| compound | symmetry | case | experiment | method | remark | surface energy [J/m²] |
|---|---|---|---|---|---|---|
| ZnSiAsSb | R3m | (11-20) surface, 6.1 Å film | - | PBEsol | - | 0.6 |
| orthorhombic MgCuAl$_{2}$ | Cmcm, orthorhombic | (001) surface, 14.1 Å film | - | WC | doubtful: it includes the strain energy of another functional's geometry | 1.6 |
| orthorhombic W$_{3}$GeSi$_{5}$ | Fmm2, orthorhombic | (010) surface, 6.9 Å film | - | PBE | - | 2.3 |
| MgInAlO4 | R3m | (11-20) surface, 8.3 Å film | - | r2SCAN | - | 1.4 |
| orthorhombic TaWMo$_{2}$ | Cmm2, orthorhombic | (010) surface, 9.1 Å film | - | r²SCAN+SOC | doubtful: it includes the strain energy of another functional's geometry | 3.1 |
| tetragonal RhNiAs | P4/nmm, tetragonal | (100) surface, 5.3 Å film | - | PBE | doubtful: it includes the strain energy of another functional's geometry | 1.4 |
| Na4ZrCO6 | C2 | (100) surface, 4.7 Å film | - | PBE | - | 0.5 |
| hcp Ag | - | (0001) surface, 9.6 Å film | Ag (Fm-3m): mean surface energy 1.14 J/m² | PBE | - | 0.7 |
| PtPdSi2 | Pmc21 | (110) surface, 9.2 Å film | - | revPBE | doubtful: it includes the strain energy of another functional's geometry | 1.0 |
| tetragonal Mg$_{4}$Sb$_{2}$O | I4/mmm, tetragonal | (001) surface, 21.6 Å film | - | PBEsol | - | 0.5 |
| L10 NiFe | P4/mmm | (101) surface, 8.1 Å film | - | MACE-MPA-0 (machine-learned potential) | - | 2.3 |
| fcc Pb | - | (001) surface, 9.8 Å film | Pb (Fm-3m): mean surface energy 0.56 J/m² (generally measured just below melting point) | EAM (force field) | - | 0.6 |